Calculated properties

1. clean AlN(101̄0) surface, surface Al atom (bonded to 3 N, and to C of the adsorbate; level with the adsorbate-free surface's top heavy atom; one of 2 alike) beside adsorbed HfCp(NMe2)3 (with a ligand detached from its metal), 0.59 nm⁻² coverage: PBEsol ΔSCF on r2SCAN+rVV10 geometries (remark: its lab check passed, but had no case like this; partly dissociated, with a bond stretched by over 18%; at best metastable, as a reacted form is lower) Al 2p3/2 chemical shift referenced to the substrate's own Al 2p3/2 line 0.15 eV
2. pristine (0001) facet of α-phase Al₂O₃, surface Al atom (bonded to 3 O, and to C of the adsorbate; 0.3 Å above the adsorbate-free surface's top heavy atom) beside intact adsorbed CF2, 0.73 nm⁻² coverage: PBEsol ΔSCF on r2SCAN+rVV10 geometries (remark: its lab check passed, but had no case like this; at best metastable, as a reacted form is lower) Al 2p3/2 chemical shift referenced to the substrate's own Al 2p3/2 line 0.07 eV